First-principles data

formula & case & theory & remark & result \\
\hline
(001)-oriented polar orthorhombic Hf0.5Zr0.5O2 (space group Pca2_1) between short-circuited oxygen-terminated IrO2(100) electrodes & 8 cation planes thick, ordered alloy, rutile IrO2 strained to fit the film, abrupt single-domain model, polarization counted from cubic fluorite, with 1/2 O added and 1/2 H added for each outermost cation at its top interface & r2SCAN+rVV10 & not checked against measurements & energy difference between the two polarisation directions (upward minus downward) -0.84 J/m^2; voltage on the top electrode that equalizes the depths of the two ferroelectric wells, to first order 1.03 V \\
a shorted capacitor of polar (Pca21) Hf0.5Zr0.5O2 (001) between W(110) electrodes & 8 cation planes thick, ordered alloy, bcc W strained to fit the film, abrupt single-domain model, polarization counted from cubic fluorite, with Sr in place of all the outermost cations and 1 O removed for each outermost cation at its top interface & RPBE on r2SCAN+rVV10 geometries & not checked against measurements; an energy is sensitive to the k-mesh & energy difference between the two polarisation directions (upward minus downward) 0.03 J/m^2 \\
a shorted capacitor of polar (Pca21) Hf0.5Zr0.5O2 (001) between Ti-ended TiN(111) electrodes & 8 cation planes thick, ordered alloy, rock-salt TiN strained to fit the film, abrupt single-domain model, polarization counted from cubic fluorite, with W in place of all the outermost cations and 1 O added for each outermost cation at its top interface & spin-polarized r2SCAN+rVV10 on geometries relaxed without spin & not checked against measurements & energy difference between the two polarisation directions (upward minus downward) -1.58 J/m^2 \\
Pt(111)/Pca2_1-Hf0.5Zr0.5O2(111)/Pt(111) junction in short circuit & 6 cation planes thick, ordered alloy, fcc Pt strained to fit the film, abrupt single-domain model, polarization counted from cubic fluorite, with 1/2 N added for each outermost cation at its top interface & PBEsol with a finer k-mesh on r2SCAN+rVV10 geometries & not checked against measurements; an electrode reconstructed & energy difference between the two polarisation directions (upward minus downward) 0.02 J/m^2 \\
short-circuited Cr/PbTiO3/Cr heterostructure (tetragonal P4mm film, all layers (001)-oriented) & 16 cation planes thick, ending in TiO2 below and PbO above, bcc Cr strained to fit the film, abrupt single-domain model & LDA on r2SCAN+rVV10 geometries & not checked against measurements; an energy is sensitive to spin & energy difference between the two polarisation directions (upward minus downward) 1.08 J/m^2 \\
short-circuited Cr/PbZr0.5Ti0.5O3/Cr heterostructure (tetragonal P4mm film, all layers (001)-oriented) & 16 cation planes thick, ending in (Zr,Ti)O2 below and PbO above, ordered alloy, bcc Cr strained to fit the film, abrupt single-domain model & RPBE on r2SCAN+rVV10 geometries & not checked against measurements; an energy is sensitive to spin & energy difference between the two polarisation directions (upward minus downward) -0.11 J/m^2 \\